Sn(NMe2)4 adsorbed on hydroxylated monoclinic HfO2(-111), with 2.3 terminal OH and 2.3 bridging OH per nm², coverage 0.76 per nm², reacted: SnC8H25N4 (with H from the surface, on Hf and O); RPBE-D3//r²SCAN+rVV10 (remark: not checked against measurements; other products may be lower); E_ads for reactive adsorption from the gas phase (negative if exothermic) -2.28 eV